Calculated properties

Formula, Symmetry, System, Theory, "Distance from the Ir atom to its nearest neighbour, Se (charge 0) [Å]", Displacement of the Ir atom from the lattice site (charge 0) [Å], "Distance from the Ir atom to its nearest neighbour, Se (charge -1) [Å]", Displacement of the Ir atom from the lattice site (charge -1) [Å]
ordered Mg0.5Zn0.5Se, P-4m2, "iridium incorporated on the magnesium sublattice (Ir_Mg), ordered alloy", DD-RSH-CAM, 2.51, 0.01, 2.45, 0.40